With LDA, we obtain for Co$_{2}$Zn$_{2}$Si (P-3m1, no. 164) a formation energy per atom of -0.21 eV per atom. With PBEsol, we obtain for Fr2MoAuI6 (Fm-3m) a formation energy per atom of -0.77 eV per atom. With PET-OMat-S (machine-learned potential), we obtain for GaAl$_{4}$N$_{2}$As$_{3}$ (R3m, no. 160) a formation energy per atom of -0.38 eV per atom. With optB86b-vdW, we obtain for Mg$_{3}$Rh$_{4}$Al (P4/mmm, no. 123) a formation energy per atom of -0.63 eV per atom. Calculations on SnCd$_{2}$SSe$_{2}$ (P3m1, no. 156) with MACE-MPA-0 (machine-learned potential) yield a formation energy per atom of -0.47 eV per atom. With OFR2, we obtain for CaAg$_{2}$Se$_{2}$ (P-3m1, no. 164) a formation energy per atom of -0.90 eV per atom. Calculations on Zr$_{3}$S$_{3}$Se$_{2}$Te (Cm, no. 8) with HSE06+D3(BJ) (remark: doubtful: it includes the strain energy of another functional's geometry) yield a formation energy per atom of -1.59 eV per atom. With r2SCAN, we obtain for ScAgGa$_{2}$ (P4/mmm, no. 123) a formation energy per atom of -0.41 eV per atom.